transition-state theory on optB88-vdW//r²SCAN+rVV10 predicts that the reaction HfCp(NMe2)3 → Hf(C5H5)(NMe2)2* + NMe2* (HfCp(NMe2)3 = (cyclopentadienyl)tris(dimethylamido)hafnium) at a full inhibitor layer of butylphosphonic acid (bound by BuPO3H2 → PC4H10O3* + ½ H2; 5.4 per nm²) on bare Cu(111) surface (supercell area 1.48 nm², p_gas = 10 Pa) (remark: not checked against measurements; a surface atom is drawn up, over an unknown barrier; from a constrained structure, not a true saddle; its electronic state is in doubt; the final products' energy is unknown; the inhibitors move aside, over an unknown barrier; with estimated vibrations) has a log10 of the net rate per site in s⁻¹, ignoring competing reactions (150 °C) of -37.9, a log10 of the net rate per site in s⁻¹, ignoring competing reactions (250 °C) of -31.7 and a log10 of the net rate per site in s⁻¹, ignoring competing reactions (350 °C) of -27.5.
transition-state theory on rev-vdW-DF2//r²SCAN+rVV10 predicts that the reaction Ru(EtCp)2 → C14H17Ru* + H* (by C-H scission; Ru(EtCp)2 = bis(ethylcyclopentadienyl)ruthenium) at a full inhibitor layer of methoxytrimethylsilane (bound by SiMe3(OMe) → SiC4H11O* + ½ H2; 2.5 per nm²), less one molecule per cell, on bare Ru(0001) surface (supercell area 1.57 nm², p_gas = 10 Pa) (remark: not checked against measurements; a higher saddle may lie on the way; assumes that the H is carried off; with estimated vibrations) has a log10 of the net rate per site in s⁻¹, ignoring competing reactions (150 °C) of 0.3, a log10 of the net rate per site in s⁻¹, ignoring competing reactions (250 °C) of -0.1 and a log10 of the net rate per site in s⁻¹, ignoring competing reactions (350 °C) of -0.3.
transition-state theory on optB88-vdW//r²SCAN+rVV10 gives the reaction MoO2Cl2 → MoOCl2* + O* at a full inhibitor layer of phenol (bound by phenol → C6H5O* + ½ H2; 2.6 per nm²) on bare Mo(110) surface (supercell area 1.54 nm², p_gas = 10 Pa) (remark: not checked against measurements; from a constrained structure, not a true saddle; the product can fall back, so it assumes a further step that takes 1 s; with estimated vibrations) a log10 of the net rate per site in s⁻¹, ignoring competing reactions (250 °C) of -2.2, a log10 of the net rate per site in s⁻¹, ignoring competing reactions (400 °C) of -4.9 and a log10 of the net rate per site in s⁻¹, ignoring competing reactions (550 °C) of -6.6.
transition-state theory on optB88-vdW//r²SCAN+rVV10 predicts that the reaction O-H* + RuO4 → O-RuO3(OH)* at a full inhibitor layer of butyltrihydroxysilane (bound by Si(nBu)(OH)3 + H* → SiC4H11O2* + H2O; 2.8 per nm²) on a-SiO2 slab with 4.1 surface OH per nm² (supercell area 1.45 nm², p_gas = 10 Pa) (remark: not checked against measurements; one patch of a glass that a learned potential made; the product can fall back, so it assumes a further step that takes 1 s; the slab has a lower form; with estimated vibrations) has a log10 of the net rate per site in s⁻¹, ignoring competing reactions (150 °C) of -22.4, a log10 of the net rate per site in s⁻¹, ignoring competing reactions (250 °C) of -20.4 and a log10 of the net rate per site in s⁻¹, ignoring competing reactions (350 °C) of -19.1.
transition-state theory on rev-vdW-DF2//r²SCAN+rVV10 predicts that the reaction C4H11O3Si* + H* → C4H10 + H2O3Si* at a full inhibitor layer of butyltrihydroxysilane (bound by Si(nBu)(OH)3 + NH2* → SiC4H11O3* + NH3; 3.4 per nm²) on a-Si3N4 with 4.3 NH2/nm² and 4.3 NH/nm² (cell footprint 1.16 nm²) (remark: r2SCAN+rVV10 missed its lab check on layers' densities and losses; its edge-sharing tetrahedra may be unusually reactive; one patch of a glass that a learned potential made; the slab has a lower form) has a log10 of the net rate per site in s⁻¹, ignoring competing reactions (150 °C) of -22.8, a log10 of the net rate per site in s⁻¹, ignoring competing reactions (250 °C) of -16.1, a log10 of the net rate per site in s⁻¹, ignoring competing reactions (350 °C) of -11.5 and a log10 of the net rate per site in s⁻¹, ignoring competing reactions (450 °C) of -8.2.
transition-state theory on optB88-vdW//r²SCAN+rVV10 gives the reaction MoCl5 → MoCl4* + Cl* at a full inhibitor layer of benzotriazole (bound by benzotriazole → C6H5N3*; 2.0 per nm²), less one molecule per cell, on bare W(110) surface (supercell area 1.48 nm², p_gas = 10 Pa) (remark: not checked against measurements; the product can fall back, so it assumes a further step that takes 1 s; with estimated vibrations) a log10 of the net rate per site in s⁻¹, ignoring competing reactions (250 °C) of -0.6, a log10 of the net rate per site in s⁻¹, ignoring competing reactions (400 °C) of -0.3 and a log10 of the net rate per site in s⁻¹, ignoring competing reactions (550 °C) of -0.1.
transition-state theory on rev-vdW-DF2//r²SCAN+rVV10 predicts that the reaction OctSH → C8H17S* + H* (by S-H scission; OctSH = 1-octanethiol) on amorphous Al2O3 with 7.2 OH per nm² (2.22 nm² cell, gas at 10 Pa) (remark: this method missed its lab check on sticking probabilities; one patch of a glass that a learned potential made; the product can fall back, so it assumes a further step that takes 1 s; the slab has a lower form; with estimated vibrations) has a log10 of the net rate per site in s⁻¹, ignoring competing reactions (150 °C) of -9.6, a log10 of the net rate per site in s⁻¹, ignoring competing reactions (250 °C) of -10.9, a log10 of the net rate per site in s⁻¹, ignoring competing reactions (350 °C) of -11.8 and a log10 of the net rate per site in s⁻¹, ignoring competing reactions (450 °C) of -12.4.
transition-state theory on HSE06-D3(BJ)//r²SCAN+rVV10 predicts that the reaction [C2H5O]* + MoCl5 → Cl* + [C2H5O]MoCl4 at a full inhibitor layer of ethanol (bound by EtOH + OH* → C2H5O* + H2O; 4.7 per nm²) on a-Ta2O5 slab with 4.7 surface OH per nm² (supercell area 1.27 nm², p_gas = 10 Pa) (remark: not checked against measurements; a higher saddle may lie on the way; from a constrained structure, not a true saddle; in the adsorbed product the ligand only bridges to the surface; one patch of a glass that a learned potential made; the products lie above the transition state; the slab has a lower form; the top may be a constrained point on the way into the layer; with estimated vibrations) has a log10 of the net rate per site in s⁻¹, ignoring competing reactions (250 °C) of 3.4, a log10 of the net rate per site in s⁻¹, ignoring competing reactions (400 °C) of 2.5 and a log10 of the net rate per site in s⁻¹, ignoring competing reactions (550 °C) of 2.0.
transition-state theory on HSE06-D3(BJ)//r²SCAN+rVV10 predicts that the reaction N-H* + Si(nPr)(OMe)3 → N-Si(nPr)(OMe)2* + MeOH (Si(nPr)(OMe)3 = trimethoxy(propyl)silane) on AlN(0001) with 0.75 ML NH2 + 0.25 ML NH3 on the surface Al atoms (supercell area 1.00 nm², p_gas = 10 Pa) (remark: r2SCAN+rVV10 missed its lab check on sticking probabilities; a higher saddle may lie on the way; the polar slab has an unscreened field) has a log10 of the net rate per site in s⁻¹, ignoring competing reactions (150 °C) of -14.9, a log10 of the net rate per site in s⁻¹, ignoring competing reactions (250 °C) of -12.9, a log10 of the net rate per site in s⁻¹, ignoring competing reactions (350 °C) of -11.6 and a log10 of the net rate per site in s⁻¹, ignoring competing reactions (450 °C) of -10.6.
transition-state theory on optB88-vdW//r²SCAN+rVV10 predicts that the reaction O-H* + Ru(acac)2(CO)2 → O-Ru(acac)(CO)2* + Hacac (Ru(acac)2(CO)2 = bis(acetylacetonato)dicarbonylruthenium) on Cu2O(100) with 5.6 bridging OH/nm² (model of native copper oxide) (supercell area 1.43 nm², p_gas = 10 Pa) (remark: r2SCAN+rVV10 missed its lab check on sticking probabilities; a higher saddle may lie on the way; an unconfirmed saddle; from a constrained structure, not a true saddle) has a log10 of the net rate per site in s⁻¹, ignoring competing reactions (150 °C) of -4.7, a log10 of the net rate per site in s⁻¹, ignoring competing reactions (250 °C) of -4.5, a log10 of the net rate per site in s⁻¹, ignoring competing reactions (350 °C) of -4.4 and a log10 of the net rate per site in s⁻¹, ignoring competing reactions (450 °C) of -4.3.
transition-state theory on r²SCAN+rVV10 predicts that the reaction MoCl5 → MoCl4* + Cl* at a full inhibitor layer of butanethiol (bound by BuSH → C4H9S* + H*; 5.1 per nm²), less one molecule per cell, on bare (001) face of TiSi2 in the C54 structure (Strukturbericht notation) (supercell area 1.57 nm², p_gas = 10 Pa) (remark: not checked against measurements; no saddle was found; the product can fall back, so it assumes a further step that takes 1 s; the products lie above the transition state; the slab has a lower form; with estimated vibrations) has a log10 of the net rate per site in s⁻¹, ignoring competing reactions (250 °C) of -11.8, a log10 of the net rate per site in s⁻¹, ignoring competing reactions (400 °C) of -9.1 and a log10 of the net rate per site in s⁻¹, ignoring competing reactions (550 °C) of -8.1.
transition-state theory on rev-vdW-DF2//r²SCAN+rVV10 gives the reaction [C6H6N]* + HfCp(NMe2)3 → NMe2* + [C6H6N]Hf(C5H5)(NMe2)2 (HfCp(NMe2)3 = (cyclopentadienyl)tris(dimethylamido)hafnium) at a full inhibitor layer of aniline (bound by aniline + OH* → C6H6N* + H2O; 4.2 per nm²) on a-HfO2 slab with 6.7 surface OH per nm² (supercell area 1.19 nm², p_gas = 10 Pa) (remark: not checked against measurements; from a constrained structure, not a true saddle; one patch of a glass that a learned potential made; the final products' energy is unknown; with estimated vibrations) a log10 of the net rate per site in s⁻¹, ignoring competing reactions (150 °C) of -43.2, a log10 of the net rate per site in s⁻¹, ignoring competing reactions (250 °C) of -36.3 and a log10 of the net rate per site in s⁻¹, ignoring competing reactions (350 °C) of -31.6.